Computed values

1. Ba2YB2O6Cl (P21/m, No. 11), neutral Ba vacancy (11-fold site), supercell size: 48 atoms: DFT (PBEsol) total spin moment ms of the cell 2 Bohr magnetons, largest atomic spin magnetic moment 0.172 Bohr magnetons
2. Rb2Ba3Cu2Sb2S10 (P-1, No. 2), Cl dopant on a S site (next to 1 Sb), 1 out of 20: vdW-DF2 total spin moment ms of the cell 1.001 Bohr magnetons, largest atomic spin magnetic moment 0.241 Bohr magnetons
3. magnesium cadmium mercury sulfide (MgCd3Hg3S7) (P1, No. 1), Cu dopant on a Cd site (site 1 of 3), 1 out of 6: HSEsol (remark: doubtful) total spin moment ms of the cell 0.500 Bohr magnetons, largest atomic spin magnetic moment 0.108 Bohr magnetons
4. tantalum manganese selenide (Ta3MnSe8) (Imm2, No. 44), P dopant on a Se site (site 4 of 4), 1 out of 16: HSEsol (remark: not the ground state) total spin moment ms of the cell 7.129 Bohr magnetons, largest atomic spin magnetic moment 3.607 Bohr magnetons